First-principles data

* amorphous In-Ga-Zn oxide (In:Ga:Zn = 4:1:1), In atom (bonded to 6 O; 3.97 Å from the defect) at interstitial H (charge -1; as a hydroxyl; nearest metals Ga at 2.5 Å, Zn at 2.7 Å, In at 2.7 Å, Zn at 3.1 Å and In at 3.2 Å): LAK on r2SCAN geometries (remark: such values missed their lab check, which had only other elements; a learned potential made the glass; it may ionize in a larger cell; metals trap two of the electrons, and in HSE06 such forms are almost never as stable as charge +1) C_Q(¹¹⁵In) -230 MHz
* free-standing HfO2 slab (parent phase: antipolar orthorhombic Pbca, orientation: (210), cation layers: 5), indexed on a 10.0 × 5.2 × 5.0 Å cell, bare: one-shot HSE06 on r2SCAN+rVV10 orbitals and geometries (remark: not checked against measurements; the k-mesh can miss a band edge) ionization energy of the surface with the higher vacuum level 6.29 eV, lower of the two faces' vacuum levels minus the valence band edge energy 6.20 eV, electron affinity of the surface with the higher vacuum level 1.55 eV, EA (lower-vacuum-level face) 1.46 eV, calculated band gap (counting any surface states) 4.75 eV